Computed values

[LDA] Co₄Ni₃Pt (C2/m): net magnetic moment = 1.09 μB/atom
[r2SCAN+SOC] AlGd₃O (P-4m2), under an applied pressure of 1.5 GPa: net magnetic moment = 0.00 μB/atom
[r2SCAN] CoIrTi₆ (I4/mmm), shear strain of +6.75% between the [110] and [001] directions: net magnetic moment = 0.14 μB/atom
[HSE12s] Ca₂MnSe₃ (Cmcm), in the ferromagnetic phase: net magnetic moment = 0.83 μB/atom
[HSE06] HfNi₇ (P-6m2) (remark: doubtful: the cell isn't fully relaxed): net magnetic moment = 0.51 μB/atom
[HSE06] AgSiU (P6₃/mmc): net magnetic moment = 0.94 μB/atom
[PBEsol+SOC] CeFSe (P6₃/mmc), cell parameters taken from CeSF: net magnetic moment = 0.28 μB/atom
[r2SCAN] FeCoPt2Ni2 (P-6m2): net magnetic moment = 1.23 μB/atom
[r2SCAN] BiIn₂IrO₈ (Cmmm), +0.8% equibiaxial strain in (001): net magnetic moment = 0.17 μB/atom
[PBEsol] NiO₄Y₂ (I4/mmm): net magnetic moment = 0.00 μB/atom
[r2SCAN+D3(BJ)] Ag₂MgTi₄Zn (R-3m): net magnetic moment = 0.35 μB/atom
[r2SCAN] FeNiPt₆ (P4/mmm): net magnetic moment = 0.00 μB/atom
[LDA] CoW₅ (Cmmm): net magnetic moment = 0.24 μB/atom
[rev-vdW-DF2] NiTaF6 (C2/m), on the lattice of PdTaF6: net magnetic moment = 0.12 μB/atom
[vdW-DF-cx] Cr₂NbO₈Ti (C222), under an applied pressure of 3 GPa: net magnetic moment = 0.42 μB/atom
[r2SCAN] Co₄GaMn₃ (P4/mmm): net magnetic moment = 1.52 μB/atom
[r2SCAN] Cu₃Ni₃V₂ (Pmmm): net magnetic moment = 0.63 μB/atom
[PBEsol] Cu₃Fe₆Ir₂Pd (P4/mmm): net magnetic moment = 1.25 μB/atom
[r2SCAN] Ag₂Co₅Ir (Amm2), uniaxial strain ε = +1% along [001]: net magnetic moment = 1.35 μB/atom
[SOGGA] Au₂Ce₂O₂STe (Imma): net magnetic moment = 0.09 μB/atom
[r2SCAN] Co₄Fe₄NiPt (Amm2), uniaxial strain ε = -3% along [001]: net magnetic moment = 1.93 μB/atom
[PBEsol+SOC] ZrTiV2Pd12 (I4/mmm): net magnetic moment = 0.17 μB/atom
[PBEsol] GaNiPdRh (F-43m): net magnetic moment = 0.20 μB/atom
[r2SCAN] Cu2SnO4 (C2/m): net magnetic moment = 0.29 μB/atom
[PBEsol] K₄NiO₄ (C2/m): net magnetic moment = 0.22 μB/atom
[SCAN+rVV10] CoPd₂Zr (P4/mmm): net magnetic moment = 0.20 μB/atom
[MS-PBEl] FeMnNbSc (P4₂/mmc), +4.5% equibiaxial strain in (001): net magnetic moment = 0.21 μB/atom
[PBEsol] LuNi₂ (Fd-3m), cell parameters taken from ScNi₂: net magnetic moment = 0.00 μB/atom
[TASK] Ca4Co3Ir3Pb2 (R-3m), +3% biaxial strain in the (0001) plane, other dimensions held: net magnetic moment = 0.39 μB/atom
[PBEsol+SOC] CaCu₃Ge₃O₁₂Si (R-3): net magnetic moment = 0.15 μB/atom
[r2SCAN] MnMo₂ (I4/mmm) (remark: not the ground state): net magnetic moment = 0.73 μB/atom
[r2SCAN] Co₆FeNiPd₂ (Amm2): net magnetic moment = 1.51 μB/atom